First-principles data

am-InGaZnO<sub>4</sub>, Zn atom (bonded to 4 O; 3.92 Å from the defect) at an O vacancy holding one H (charge +1; as H on metal; the missing O was bonded to 1 In, 1 Ga and 2 Zn; nearest metals Ga at 2.0 Å, Zn at 2.2 Å, Zn at 2.4 Å, In at 3.0 Å and Ga at 3.1 Å) / LAK on r²SCAN geometries (remark: such values missed their lab check; a learned potential made the glass) / C_Q (e²qQ/h) of ⁶⁷Zn: 28.4 MHz